Computed values

NiBi₃Te (P2₁/m) by r2SCAN+rVV10 -> average Ni Bader charge -0.33 e, average Bi Bader charge 0.28 e, average Te Bader charge -0.51 e
AlTa₆C₃S₆ (C2/m) by r²SCAN -> V_zz(Al) 0.07 ×10²¹ V/m², Al-site field-gradient asymmetry parameter 0.38, modulus of the aluminum nuclear quadrupole coupling e²Qq/h 0.232 MHz, highest NQR transition frequency for Al 0.068 MHz
La2MnN4 (Pnma) by r²SCAN -> manganese site moment 0.80 Bohr magnetons
Ba₂GaBi₅ (I4mm) by r2SCAN+rVV10 -> unscreened free-carrier plasma energy ħω_p 3.50 eV, minimum unscreened plasma energy over polarizations 1.07 eV, lowest plasmon energy ħω_pl 10.61 eV, plasmonic FOM (−Re ε/Im ε) at 633 nm 0.11, solar absorptance at zero transmittance 43 %, visible light transmittance of a 10 nm film 23 %
ZrNiAs (P6₃/mmc) by r²SCAN -> Zr 4d PDOS at E_F (states/eV/Zr atom) 1.14, Ni 3d PDOS at E_F (states/eV/Ni atom) 0.69, As 4s PDOS at E_F (states/eV/As atom) 0.011, As 4p PDOS at E_F (states/eV/As atom) 0.089
Sr₄Ta₂O₉ (P6₃/m) by r²SCAN -> B_0 95 GPa
Y2NiRhAl4 (Amm2) by r²SCAN -> resistivity–mean free path product along the worst axis 24.1 ×10⁻¹⁶ Ω m²
ordered Na₀.₅Li₀.₅TlTe (Ibam) by r2SCAN+rVV10 -> modulus of the lithium nuclear quadrupole coupling e²Qq/h 0.017 MHz, highest NQR transition frequency for Li 0.010 MHz, V_zz(Tl) -10.3 ×10²¹ V/m², Tl-site field-gradient asymmetry parameter 0.10, V_zz(Te) 5.02 ×10²¹ V/m², Te-site field-gradient asymmetry parameter 0.06
Ba₁₁Ta₆S₂₆ (P1) by r2SCAN+rVV10 -> ΔH_f -1.87 eV atom⁻¹
La₂HfPt₃Ge₄ (P4̄m2) by r²SCAN -> V/N 20.2 Å3/atom
Y₄Bi₂N (I4/mmm) by r2SCAN+rVV10 -> Fermi-level density of states g(E_F) in the presence of SOC 0.70 per eV per atom
BaSr₂Sb₂ (P3̄m1) by r2SCAN+rVV10 -> average Ba Bader charge 1.33 e, average Sr Bader charge 1.37 e, average Sb Bader charge -2.04 e